Crystal  Symmetry  Theory  Atomic volume [Å3/atom]
AuNa<sub>2</sub>O<sub>2</sub>  Ibam  HSE06+D3  15.3
Mg<sub>3</sub>GeS<sub>4</sub>  Cmmm  r2SCAN+rVV10  18.2